First-principles data

Q: What does r2SCAN meta-GGA give for Sr₂ZnTeO₆ [I4/m, tetragonal]?
A: The r2SCAN high-frequency relative permittivity is 3.92.

Q: What does r2SCAN, of the electrons alone, at long wavelengths give for Na₂SO₄ [C2, monoclinic]?
A: The n is 1.452 and the linear birefringence is 0.014.
As measured, Na2SO4 (Fddd) has a refractive index of 1.464 (at 589 nm, single value). As measured, Na2SO4 (thenardite, Fddd) has a size of the birefringence of 0.015 (single crystal, at 589 nm).